Within DFT (r2SCAN), the Sc-Hf-Ru-Ga compound ScHfRuGa in No. 99 is found to have a 3d-projected local density of states at the Fermi level per eV per scandium atom of 0.22, a 5d-projected local density of states at the Fermi level per eV per hafnium atom of 0.28, a 4d-projected local density of states at the Fermi level per eV per ruthenium atom of 0.38, a 4s-projected local density of states at the Fermi level per eV per gallium atom of 0.067 and a 4p-projected local density of states at the Fermi level per eV per gallium atom of 0.13.
Within DFT (r2SCAN), the Nb-Mn-Sn compound NbMnSn4 in No. 180 is found to have a 4d-projected local density of states at the Fermi level per eV per niobium atom of 0.75, a 3d-projected local density of states at the Fermi level per eV per manganese atom of 0.53, a 5s-projected local density of states at the Fermi level per eV per tin atom of 0.041 and a 5p-projected local density of states at the Fermi level per eV per tin atom of 0.34.
Sr2GaSnAs (strontium gallium tin arsenide) in No. 11 was studied in r²SCAN+rVV10, where its 4p-projected local density of states at the Fermi level per eV per arsenic atom equals 0.017.
Sc2Pt4GaSi3 in P-4m2 was studied in DFT (r2SCAN), where its 3d-projected local density of states at the Fermi level per eV per scandium atom equals 0.88, its 5d-projected local density of states at the Fermi level per eV per platinum atom equals 0.32, its 4s-projected local density of states at the Fermi level per eV per gallium atom equals 0.039, its 4p-projected local density of states at the Fermi level per eV per gallium atom equals 0.30 and its 3p-projected local density of states at the Fermi level per eV per silicon atom equals 0.36.
Zr2Ti4C3Sb3 in No. 15 was studied in DFT (r2SCAN), where its 4d-projected local density of states at the Fermi level per eV per zirconium atom equals 0.61, its 3d-projected local density of states at the Fermi level per eV per titanium atom equals 0.93, its 2p-projected local density of states at the Fermi level per eV per carbon atom equals 0.076, its 5s-projected local density of states at the Fermi level per eV per antimony atom equals 0.026 and its 5p-projected local density of states at the Fermi level per eV per antimony atom equals 0.49.
the Mn-Rh-Ir compound MnRhIr2 in No. 139 was studied in DFT (r2SCAN), where its 3d-projected local density of states at the Fermi level per eV per manganese atom equals 0.60, its 4d-projected local density of states at the Fermi level per eV per rhodium atom equals 0.96 and its 5d-projected local density of states at the Fermi level per eV per iridium atom equals 1.11.
Within DFT (r2SCAN), Hf3GeC2 in No. 194 is found to have a 5d-projected local density of states at the Fermi level per eV per hafnium atom of 0.36, a 4s-projected local density of states at the Fermi level per eV per germanium atom of 0.017, a 4p-projected local density of states at the Fermi level per eV per germanium atom of 0.22 and a 2p-projected local density of states at the Fermi level per eV per carbon atom of 0.063.
Ti4Ni4Ge7 in I4/mmm was studied in DFT (r2SCAN), where its 3d-projected local density of states at the Fermi level per eV per titanium atom equals 1.16, its 3d-projected local density of states at the Fermi level per eV per nickel atom equals 0.46, its 4s-projected local density of states at the Fermi level per eV per germanium atom equals 0.017 and its 4p-projected local density of states at the Fermi level per eV per germanium atom equals 0.17.
the La-Co-Sn compound La7Co2Sn3 in No. 65 was studied in DFT (r2SCAN), where its 5d-projected local density of states at the Fermi level per eV per lanthanum atom equals 0.42, its 4f-projected local density of states at the Fermi level per eV per lanthanum atom equals 0.072, its 3d-projected local density of states at the Fermi level per eV per cobalt atom equals 0.20, its 5s-projected local density of states at the Fermi level per eV per tin atom equals 0.008 and its 5p-projected local density of states at the Fermi level per eV per tin atom equals 0.26.
Within DFT (r2SCAN), the Y-Ni-In compound Y12Ni6In in No. 204 is found to have a 4d-projected local density of states at the Fermi level per eV per yttrium atom of 0.88, a 3d-projected local density of states at the Fermi level per eV per nickel atom of 0.42, a 5s-projected local density of states at the Fermi level per eV per indium atom of 0.013 and a 5p-projected local density of states at the Fermi level per eV per indium atom of 0.51.
Pd7BiP2 (palladium bismuth phosphide) in No. 139 was studied in DFT (r2SCAN), where its 4d-projected local density of states at the Fermi level per eV per palladium atom equals 0.37, its 6s-projected local density of states at the Fermi level per eV per bismuth atom equals 0.12, its 6p-projected local density of states at the Fermi level per eV per bismuth atom equals 0.51 and its 3p-projected local density of states at the Fermi level per eV per phosphorus atom equals 0.51.
Within DFT (r2SCAN), Li2Ag2Cl5 (lithium silver chloride) in No. 46 is found to have a 4d-projected local density of states at the Fermi level per eV per silver atom of 0.86 and a 3p-projected local density of states at the Fermi level per eV per chlorine atom of 0.52.
Within DFT (r2SCAN), the Ca-Pd-Au compound Ca2Pd5Au5 in No. 47 is found to have a 3d-projected local density of states at the Fermi level per eV per calcium atom of 0.087, a 4d-projected local density of states at the Fermi level per eV per palladium atom of 0.45 and a 5d-projected local density of states at the Fermi level per eV per gold atom of 0.080.
Within DFT (r2SCAN), the Au-Zn compound Au3Zn8 in No. 12 is found to have a 5d-projected local density of states at the Fermi level per eV per gold atom of 0.035 and a 3d-projected local density of states at the Fermi level per eV per zinc atom of 0.003.
Within DFT (r2SCAN), Ti2Pd3 in C2/m is found to have a 3d-projected local density of states at the Fermi level per eV per titanium atom of 1.22 and a 4d-projected local density of states at the Fermi level per eV per palladium atom of 0.22.
Within DFT (r2SCAN), TaW in Cm is found to have a 5d-projected local density of states at the Fermi level per eV per tantalum atom of 0.60 and a 5d-projected local density of states at the Fermi level per eV per tungsten atom of 0.55.
Within DFT (r2SCAN), the Mn-Cu-Al compound Mn2CuAl3 in No. 65 is found to have a 3d-projected local density of states at the Fermi level per eV per manganese atom of 0.49, a 3d-projected local density of states at the Fermi level per eV per copper atom of 0.076 and a 3p-projected local density of states at the Fermi level per eV per aluminum atom of 0.17.
the Sr-Y-Ir compound SrY3Ir8 in No. 160 was studied in DFT (r2SCAN), where its 4d-projected local density of states at the Fermi level per eV per strontium atom equals 0.19, its 4d-projected local density of states at the Fermi level per eV per yttrium atom equals 0.32 and its 5d-projected local density of states at the Fermi level per eV per iridium atom equals 0.89.
Within DFT (r2SCAN), the Pd-Pt-Cu compound PdPt6Cu in No. 225 is found to have a 4d-projected local density of states at the Fermi level per eV per palladium atom of 1.55, a 5d-projected local density of states at the Fermi level per eV per platinum atom of 1.20 and a 3d-projected local density of states at the Fermi level per eV per copper atom of 0.15.
Within r²SCAN+rVV10, Nb2PtS6 (niobium platinum sulfide) in No. 12 is found to have a 5d-projected local density of states at the Fermi level per eV per platinum atom of 0.13, a 4d-projected local density of states at the Fermi level per eV per niobium atom of 0.24 and a 3p-projected local density of states at the Fermi level per eV per sulfur atom of 0.071.
Within r²SCAN+rVV10, Hg2ReF6 (mercury rhenium fluoride) in No. 162 is found to have a 5d-projected local density of states at the Fermi level per eV per mercury atom of 0.008, a 5d-projected local density of states at the Fermi level per eV per rhenium atom of 1.82 and a 2p-projected local density of states at the Fermi level per eV per fluorine atom of 0.19.
the Y-Sc-Ru-Ir compound YScRuIr in No. 216 was studied in DFT (r2SCAN), where its 4d-projected local density of states at the Fermi level per eV per yttrium atom equals 0.34, its 3d-projected local density of states at the Fermi level per eV per scandium atom equals 0.31, its 4d-projected local density of states at the Fermi level per eV per ruthenium atom equals 0.42 and its 5d-projected local density of states at the Fermi level per eV per iridium atom equals 0.22.
the V-Co-Ni compound VCoNi6 in No. 38 was studied in DFT (r2SCAN), where its 3d-projected local density of states at the Fermi level per eV per vanadium atom equals 0.71, its 3d-projected local density of states at the Fermi level per eV per cobalt atom equals 0.76 and its 3d-projected local density of states at the Fermi level per eV per nickel atom equals 0.85.
PtCuZn2 in Pmmn was studied in DFT (r2SCAN), where its 5d-projected local density of states at the Fermi level per eV per platinum atom equals 0.24, its 3d-projected local density of states at the Fermi level per eV per copper atom equals 0.11 and its 3d-projected local density of states at the Fermi level per eV per zinc atom equals 0.008.
Within DFT (r2SCAN), the Sc-Mg-Co compound Sc2MgCo2 in No. 83 is found to have a 3d-projected local density of states at the Fermi level per eV per scandium atom of 0.36 and a 3d-projected local density of states at the Fermi level per eV per cobalt atom of 0.23.
Within DFT (r2SCAN), BaCo8P4 (barium cobalt phosphide) in No. 87 is found to have a 5d-projected local density of states at the Fermi level per eV per barium atom of 0.27, a 3d-projected local density of states at the Fermi level per eV per cobalt atom of 0.81 and a 3p-projected local density of states at the Fermi level per eV per phosphorus atom of 0.21.
the Y-Sc-Pd-Ga compound YSc2Pd4Ga in No. 166 was studied in DFT (r2SCAN), where its 4d-projected local density of states at the Fermi level per eV per yttrium atom equals 0.71, its 3d-projected local density of states at the Fermi level per eV per scandium atom equals 0.82, its 4d-projected local density of states at the Fermi level per eV per palladium atom equals 0.16, its 4s-projected local density of states at the Fermi level per eV per gallium atom equals 0.10 and its 4p-projected local density of states at the Fermi level per eV per gallium atom equals 0.41.
Within DFT (r2SCAN), LaPt6B2 in P6/mmm is found to have a 5d-projected local density of states at the Fermi level per eV per lanthanum atom of 0.29, a 4f-projected local density of states at the Fermi level per eV per lanthanum atom of 0.030, a 5d-projected local density of states at the Fermi level per eV per platinum atom of 0.23 and a 2p-projected local density of states at the Fermi level per eV per boron atom of 0.18.
the Ti-Rh-In compound Ti4Rh2In5 in No. 10 was studied in DFT (r2SCAN), where its 3d-projected local density of states at the Fermi level per eV per titanium atom equals 0.65, its 4d-projected local density of states at the Fermi level per eV per rhodium atom equals 0.34, its 5s-projected local density of states at the Fermi level per eV per indium atom equals 0.019 and its 5p-projected local density of states at the Fermi level per eV per indium atom equals 0.13.
Within DFT (r2SCAN), the La-Co-In compound La9Co2In3 in No. 164 is found to have a 5d-projected local density of states at the Fermi level per eV per lanthanum atom of 0.82, a 4f-projected local density of states at the Fermi level per eV per lanthanum atom of 0.10, a 3d-projected local density of states at the Fermi level per eV per cobalt atom of 0.29, a 5s-projected local density of states at the Fermi level per eV per indium atom of 0.009 and a 5p-projected local density of states at the Fermi level per eV per indium atom of 0.58.
SrNiAs in I41md was studied in DFT (r2SCAN), where its 4d-projected local density of states at the Fermi level per eV per strontium atom equals 0.23, its 3d-projected local density of states at the Fermi level per eV per nickel atom equals 0.88, its 4s-projected local density of states at the Fermi level per eV per arsenic atom equals 0.015 and its 4p-projected local density of states at the Fermi level per eV per arsenic atom equals 0.53.
CaIn5Al in P4/mmm was studied in DFT (r2SCAN), where its 3d-projected local density of states at the Fermi level per eV per calcium atom equals 0.26, its 5s-projected local density of states at the Fermi level per eV per indium atom equals 0.10, its 5p-projected local density of states at the Fermi level per eV per indium atom equals 0.29 and its 3p-projected local density of states at the Fermi level per eV per aluminum atom equals 0.15.